Simulation summary

TiO2(001) in Pnma, 4.5 Å film by PBEsol -> specific surface energy 0.8 J m⁻²; vs lab value: TiO2 (rutile, P42/mnm): mean surface energy = 2.2 J/m² (surface enthalpy)
Sn4PbSe5(110) in I4/mmm, 12.0 Å film by PBEsol (remark: doubtful) -> specific surface energy 0.2 J m⁻²
AuNi2(100) in C2/m, 19.6 Å film by MACE-MPA-0 (machine-learned potential) -> specific surface energy 0.9 J m⁻²
BaCdPF in P4/nmm, (100) surface, 6.6 Å film by r2SCAN -> specific surface energy 0.8 J m⁻²
AlScYN3(100) in C2/m, 14.4 Å film by LDA (remark: doubtful: it includes the strain energy of another functional's geometry) -> specific surface energy 2.5 J m⁻²
Al2Ru3Nb(10-10) in P-3m1, 15.0 Å film by PET-MAD-S 1.6 (machine-learned potential) -> specific surface energy 2.9 J m⁻²
monoclinic HfO2 in P21/c, (010) surface, 10.3 Å film by PBEsol -> specific surface energy 2.7 J m⁻²
beta-Ga2Se3(010), 5.8 Å film by PET-OMAD-S (machine-learned potential) -> specific surface energy 0.4 J m⁻²
Ti3Sn2Sb2 in C2/m, (001) surface, 10.7 Å film by PBE -> specific surface energy 0.6 J m⁻²
ReGe2(100) in C2/m, 16.0 Å film by SevenNet-0 (machine-learned potential) -> specific surface energy 1.2 J m⁻²
RuZrP(010) in Pnma, 7.7 Å film by PBEsol -> specific surface energy 2.6 J m⁻²
NiRuSi4(100) in C2/m, 12.5 Å film by PET-OMat-S (machine-learned potential) -> specific surface energy 1.2 J m⁻²
AuRbI3(010) in C2/m, 11.8 Å film by optB88-vdW -> specific surface energy 0.2 J m⁻²
wurtzite InN in P63mc, (11-20) surface, 3.5 Å film by PBE+D4 (remark: doubtful: it includes the strain energy of another functional's geometry) -> specific surface energy 1.5 J m⁻²
NiZr2(101) in I4/mcm, 4.0 Å film by PBEsol -> specific surface energy 1.9 J m⁻²
ZnO(10-10), 5.7 Å film by LDA -> specific surface energy 1.3 J m⁻²
fcc La in Fm-3m, (001) surface, 10.3 Å film by PBEsol -> specific surface energy 0.9 J m⁻²
SiC(100) in C2/m, 19.9 Å film by r2SCAN -> specific surface energy 1.4 J m⁻²; vs lab value: SiC (phase not stated): mean surface energy = 2.8 J/m² (ceramic)
GaIn2Sb3(100) in Imm2, 4.5 Å film by PET-OMat-S (machine-learned potential) -> specific surface energy 0.3 J m⁻²
C40 TaSi2 in P6422, (0001) surface, 4.4 Å film by vdW-DF-cx (remark: doubtful: it includes the strain energy of another functional's geometry) -> specific surface energy 2.5 J m⁻²
AlNbN2(11-20) in P-3m1, 7.2 Å film by MACE-MPA-0 (machine-learned potential) -> specific surface energy 2.0 J m⁻²
TiSi(010) in Cmmm, 10.3 Å film by r2SCAN -> specific surface energy 1.2 J m⁻²
erlichmanite (OsS2), (001) slab, 11.2 Å film by MACE-MPA-0 (machine-learned potential) -> specific surface energy 1.3 J m⁻²
Al2SiO5(001) in Cmcm, 9.1 Å film by PBEsol -> specific surface energy 1.3 J m⁻²
NiIrSi2(010) in Pmc21, 12.0 Å film by PBE -> specific surface energy 2.6 J m⁻²
orthorhombic CaBr2(001), 8.6 Å film by optB86b-vdW (remark: doubtful: it includes the strain energy of another functional's geometry) -> specific surface energy 0.4 J m⁻²
ZnCd3Se2Te2(010) in Cm, 8.9 Å film by PBE -> specific surface energy 0.2 J m⁻²
orthorhombic Ag2SO4(010) in Fddd, 11.3 Å film by MACE-MPA-0 (machine-learned potential) -> specific surface energy 0.2 J m⁻²
monoclinic KO3Cl(010), 14.0 Å film by r2SCAN -> specific surface energy 0.2 J m⁻²
NbTaP2(100) in Imm2, 6.7 Å film by r2SCAN (remark: doubtful: it includes the strain energy of another functional's geometry) -> specific surface energy 2.8 J m⁻²
rutile GeO2 in P42/mnm, (100) surface, 6.6 Å film by PBE+D3(BJ) -> specific surface energy 1.2 J m⁻²
Na2BrCl in P4/mmm, (110) surface, 14.4 Å film by PBE+D3 (remark: doubtful: it includes the strain energy of another functional's geometry) -> specific surface energy 0.3 J m⁻²